According to r2SCAN+rVV10, the reaction Ge-Se + HCl → Ge-Cl + H-Se of one molecule with one Ge-Se bond in amorphous-phase GeSe (at one 2.41 Å bond picked for a low transition state, with the attacked Ge bonded to 1 Se and 3 Ge, and the leaving Se to 2 Ge at an angle of 113° to the bond, before the molecule comes) (remark: a learned potential made the glass) has a Bader charge of the attacked Ge of 0.29 e and a Bader charge of the leaving Se of -0.61 e.